Computed values

formula	space group	case	theory	remark	result
4H-SiC	P63mc	interstitial Ti, 4H polytype, charge +1, spin 3/2, about C3v symmetry, nucleus: Ti with 6 C at 2.12 to 2.34 Å and 6 Si at 2.22 to 2.47 Å, part of the defect and with the most spin	PBEsol on HSE06 geometries	not checked against measurements	⁴⁷Ti QCC 11.2 MHz
bare Ru(0001)	-	Cl atom (in Cl3W; bonded to W, and to 2 Ru of the surface) of the adsorbed product of the step WCl4* → WCl3* + Cl* (earlier: WCl5 dissociates at its bond to Cl), coverage 0.99 per nm²	r²SCAN+rVV10	the product may have lower forms	Cl–W bond length 2.57 Å; distance from Cl to the nearest surface Ru atom 2.47 Å; max. Cl-Ru bond length (adsorbate-substrate) 2.53 Å; height h above the top non-H atom of the adsorbate-free slab 2.1 Å
a-SiO2 with an OH site density of 4.1 sites/nm²	-	reaction MeSH → SMe* + H* (by S-H scission, opening one of the surface's Si-O bonds; MeSH = methanethiol), 1.45 nm² surface unit cell	ωB97M-V//r²SCAN+rVV10	r2SCAN+rVV10 missed its lab check on barriers; a lower path may exist; one patch of a glass that a learned potential made; the slab has a lower form	activation barrier from the adsorbed state 1.93 eV; ETS relative to the separated reactants 1.28 eV
reaction MoHCp(CO)3* → MoH(cyclo[CCHCHCHCH])(CO)3* + H* on Mo(110)	-	-	RPBE//rev-vdW-DF2	this method puts whole depositions too far uphill	reaction energy E_rxn, non-interacting separate adsorbates 0.20 eV
reaction Ni(EtCp)* → Ni* + (EtCp)* on Ni(111)	-	-	rev-vdW-DF2	this method missed its lab check; the saddle has no imaginary mode on a rigid slab; DFT didn't follow the whole path	intrinsic activation energy of the surface step, from the adsorbed reactant 0.63 eV
gas-phase protonolysis TS for NbCl5 + HI → NbCl4I + HCl	-	reaction path with 2S+1 = 1	ωB97X-D3(BJ)	-	breaking niobium–chlorine bond distance 2.53 Å; Mayer bond order (MBO) of the Nb–Cl bond being broken 0.69; breaking hydrogen–iodine bond distance 1.81 Å; Mayer bond order (MBO) of the H–I bond being broken 0.55; incipient Nb–I bond distance 2.94 Å; Mayer bond order of the developing niobium–iodine bond 0.66
gas-phase dissociation InH(OtBu) → InH + OtBu	-	-	PBE0-D3(BJ)//ωB97X-D3(BJ)	not checked against measurements	bond dissociation energy at 0 K 1.87 eV
anatase titanium dioxide	-	interstitial Co atom	r²SCAN with HSE06 band edges	a lower state may be missing; such peaks were too low in GaN	PL peak position for radiative hole capture by the +2 charge state 0.97 eV
a-HfO2 with an OH site density of 6.7 sites/nm²	-	reaction Hf(NEtMe)4 → HfC12H32N4(H)* (in which the surface's O-H bond parts, with what it took from the surface in brackets; Hf(NEtMe)4 = tetrakis(ethylmethylamido)hafnium) at a full inhibitor layer of trimethoxy(propyl)silane (bound by Si(nPr)(OMe)3 + H* → SiC5H13O2* + CH4O; 2.5 per nm²), in-plane cell area 1.19 nm², pressure of the gas 10 Pa	transition-state theory on r²SCAN+rVV10	not checked against measurements; an unconfirmed saddle; one patch of a glass that a learned potential made; with estimated vibrations	Ea(from adsorbed state, 250 °C) in the Arrhenius rate law 1.92 eV; log10(ν / s⁻¹) of the reaction out of the adsorbed state at 250 °C 9.4; log10(k/s⁻¹) from the adsorbed state at 250 °C -9.2; log10(r_fwd / s⁻¹) per site at 250 °C, reverse reaction neglected -19.5
bare Cu(111) slab	-	reaction [C5H7O2]* + Hf(OiPr)4 → OiPr* + [C5H7O2]Hf(OiPr)3* (Hf(OiPr)4 = tetraisopropoxohafnium) at a full inhibitor layer of acetylacetone (enol) (bound by Hacac → C5H7O2* + ½ H2; 2.7 per nm²), 1.48 nm² surface unit cell	rev-vdW-DF2//r²SCAN+rVV10	not checked against measurements; an unconfirmed saddle	ETS relative to the separated reactants 0.06 eV; activation barrier from the adsorbed state 0.80 eV
gas-phase reaction Si(NMe2)3(NEt2) → Si(NHEt)(NMe2)3 + C2H4	-	-	transition-state theory on ωB97M-V//PBE0-D3(BJ)	not checked against measurements	log10 k∞ (s⁻¹) at 200 °C -18.7; log10 k∞ (s⁻¹) at 300 °C -13.1; log10 k∞ (s⁻¹) at 400 °C -9.2
Ge-substituted GaN (P63mc, N-site dopant fraction 2.78%, dopant concentration 1.2×10²¹ cm⁻³)	-	periodically doped with neutral impurities, r2SCAN cell parameters from before doping, excluding SOC	LAK on r²SCAN geometries	not checked against measurements; the valence band edge is ill-defined	calculated mean energy of the majority-spin Ge p level in the gap (above the valence band edge) 0.71 eV; calculated bottom of the majority-spin Ge p level in the gap (above the valence band edge) 0.28 eV; calculated top of the majority-spin Ge p level in the gap (above the valence band edge) 1.07 eV; majority-spin Ge p gap-state occupancy 100 %; share on Ge of the majority-spin Ge p level in the gap 30 %
titanium monosilicide	Pnma	off-center F on Ti's site	GGA-PBEsol	not checked against measurements	E_f − E_f,min for F sites, Ti-rich limit bounded by zero native defect formation energy 5.38 eV; E_f − E_f,min for F sites, Si-rich limit bounded by zero native defect formation energy 0.00 eV; defect formation energy relative to the lowest-energy F site, with chemical potentials halfway between their extremes 2.05 eV
Rh/Rh(111), single adatom at an A-type step	-	-	transition-state theory on r²SCAN+rVV10 with PBEsol's prefactor	this method missed its lab check on barriers; the slab's magnetism may be an artefact	adatom jump rate per path on the terrace at 25 °C 3.9e+09 s⁻¹; adatom jump rate per path on the terrace at 100 °C 1.4e+10 s⁻¹; adatom jump rate per path on the terrace at 250 °C 6.1e+10 s⁻¹
a stack of Al2O3 on In-terminated InAs(001)	-	interface 1, the upper cation-terminated (001) face of InAs against Al2O3	r²SCAN	one small model of the interface; the same calculation in HSE06 missed its lab check	height of the InAs valence band maximum above that of amorphous Al2O3 1.73 eV; conduction band edge offset between InAs and amorphous Al2O3 (positive when the InAs edge is lower) 2.66 eV
gaseous TaCl(NH2)⁻	-	triplet, anion of: amidochlorotantalum	r²SCAN-D4//ωB97X-D3(BJ)	the singlet is spin-contaminated, so the true gap is probably about twice this; a ground state's spin is unsure	E(singlet) − E(triplet) -0.06 eV